First-principles data

crystal  symmetry  system  theory  remark  result
(001) facet of monoclinic-phase HfO2, fluorinated to 7.6 bridging F per nm²  -  surface O atom (bonded to 2 Hf, and to Mo of the adsorbate; 0.3 Å below the adsorbate-free surface's top heavy atom) beside intact adsorbed MoO2Cl2, adsorption density 0.95 nm⁻²  r²SCAN ΔSCF on r²SCAN+rVV10 geometries  its lab check passed, but had no case like this; one of several forms of this termination; the surface is metastable, as it has a lower form; partly dissociated, with a bond stretched by over 18%  oxygen 1s ionisation energy referred to the adsorbate-free surface's vacuum level after calibration against a single measured line 536.99 eV; O 1s binding energy shift relative to the substrate peak 0.55 eV; O 1s initial-state shift vs. the substrate line 0.48 eV; final-state term of ΔEB(O 1s) relative to the substrate peak 0.07 eV
β-Si3N4(0001) with 6.0 OH and 6.0 NH per nm²  -  tetrakis(dimethylamido)hafnium adsorbed on a full inhibitor layer of bis(dimethylamino)dimethylsilane (bound by SiMe2(NMe2)2 + H* → SiC4H12N* + C2H7N; 2.0 per nm²), less one molecule per cell,, 1.50 nm² cell, gas at 10 Pa  transition-state theory on optB88-vdW//r²SCAN+rVV10  not checked against measurements; the slab has a lower form; with estimated vibrations  log₁₀ of the equilibrium fractional surface coverage of the undissociated molecule at 250 °C, reactions excluded -2.3
aqueous conversion of [Cu(HO2)3(H2O)]⁻ (square planar, doublet, ligand bound by 3 O, protonated at O ×3) to [Cu(HO2)2(H2O2)(OH)(H2O)]⁻ (square pyramidal, doublet, ligand bound by 2 O and 1 OH, protonated at O ×3 and coordinated O)  -  balanced by liquid water; ligand, in any protonation state: peroxide  LC-ωPBE-D3(BJ)/SMD//B3LYP-D4 with no outer waters  not checked against measurements  ΔG° at 25 °C 29.2 kJ/mol
amorphous Ga2O3  -  O atom (bonded to 3 Ga; 3.58 Å from the defect) at interstitial H (charge -1; as H on metal; nearest metals Ga at 1.7 Å, Ga at 1.8 Å, Ga at 2.6 Å, Ga at 3.2 Å and Ga at 3.4 Å)  LAK on r²SCAN geometries  such values missed their lab check; a learned potential made the glass; usually not the lowest form at this charge  nuclear quadrupole coupling constant C_Q of ¹⁷O 5.37 MHz
gas-phase dissociative attachment (e + AsO2(OH) → OH⁻ + AsO2)  -  -  CCSD(T)//ωB97X-D3(BJ)  not checked against measurements  thermodynamic energy threshold E_thr at 0 K 1.50 eV
gaseous [V(OMe)4]2  -  -  ωB97M-V//PBE0-D3(BJ)  a ground state's spin is unsure  ground-state multiplicity 3
gaseous V(OiPr)2⁺  -  triplet, cation of: diisopropoxovanadium  ωB97X-D3(BJ)  -  distance from the vanadium centre to a ligand oxygen atom 1.711 Å; angle between two V–O bonds 176 °
clean (110) facet of W  -  reaction AcOH → OAc* + H* (by O-H scission; AcOH = acetic acid), 1.13 nm² surface unit cell, gas-phase pressure of 10 Pa  transition-state theory on r²SCAN+rVV10  this method missed its lab check on sticking probabilities; the adsorbed molecule has a nearly broken bond; with estimated vibrations  Arrhenius activation energy Ea with the adsorbed state as initial state, T = 250 °C 0.88 eV; log₁₀ of the Arrhenius prefactor for the surface reaction starting from the adsorbed state, in s⁻¹, at 250 °C 15.1; base-10 logarithm of the unimolecular rate constant from the adsorbed state in s⁻¹ at 250 °C 6.6
gas-phase dissociative electron attachment e⁻ + W(NMe2) → W + NMe2⁻  -  -  r²SCAN-D4//ωB97X-D3(BJ)  not checked against measurements; includes a large, rough spin-orbit shift; a ground state's spin is unsure  thermodynamic energy threshold E_thr at 0 K 2.61 eV
unsupported 10-cation-layer ZrO2 (110) slab cleaved from the monoclinic P21/c phase  -  before adsorption  r²SCAN+rVV10  not checked against measurements  mean effective coordination number CN_eff for cation plane 1 from the top surface and its counterpart from the bottom surface 5.3; mean effective coordination number CN_eff for cation plane 2 from the top surface and its counterpart from the bottom surface 6.5; mean effective coordination number CN_eff for cation plane 3 from the top surface and its counterpart from the bottom surface 6.7; mean effective coordination number CN_eff for cation plane 4 from the top surface and its counterpart from the bottom surface 6.7; mean effective coordination number CN_eff for cation plane 5 from the top surface and its counterpart from the bottom surface 6.7
nickel monosilicide  Pnma, #62  point defect Si_i, in an interstitial hole (non-split), lowest formation energy among the sites found  r2SCAN  -  relaxation volume in a 96-site supercell 16.9 Å3; net atomic charge of interstitial Si from Bader analysis 0.21 e
CO⁺ + Fe(CO)2(N2) + 2e⁻ fragmentation channel of gas-phase Fe(CO)3(N2) under electron impact  -  -  ωB97M-V//ωB97X-D3(BJ)  not checked against measurements; the double hybrid and the other functionals disagree; a ground state's spin is unsure  thermodynamic energy threshold E_thr at 0 K 15.49 eV